| formula | symmetry | system | functional | result |
|---|---|---|---|---|
| tetragonal YAu2Ge2 | I4/mmm, no. 139 | - | HSE06 hybrid DFT | density of states within about 0.2 eV of the Fermi level 0.178 states/eV per atom |
| La2InCd | P4/mmm | - | r2SCAN meta-GGA | density of states within about 0.2 eV of the Fermi level 0.999 states/eV per atom; mean Fermi velocity 2.574 10⁵ m/s |
| rhombohedral CaCu4P2 | R-3m, no. 166 | on the lattice of CaCu4As2 | SOGGA | density of states within about 0.2 eV of the Fermi level 0.191 states/eV per atom |
| cubic Nb6AlGa | Pm-3, no. 200 | - | HSE06 hybrid DFT | density of states within about 0.2 eV of the Fermi level 1.011 states/eV per atom |
| cubic TiIr3 | Pm-3m, no. 221 | on the lattice of TiNi3 | HSE06 hybrid DFT | density of states within about 0.2 eV of the Fermi level 0.371 states/eV per atom; mean Fermi velocity 7.634 10⁵ m/s |
| monoclinic La2Fe2Al2C | C2/m, no. 12 | +0.8% biaxial strain in the (001) plane | optB88-vdW | density of states within about 0.2 eV of the Fermi level 0.697 states/eV per atom |
| LaAlSn2 | P-3m1 | on the lattice of LaAlGe2 | r2SCAN meta-GGA | density of states within about 0.2 eV of the Fermi level 0.422 states/eV per atom |
| monoclinic Cu3AgIn | Cm, no. 8 | at 5 GPa | r2SCAN meta-GGA | density of states within about 0.2 eV of the Fermi level 0.269 states/eV per atom |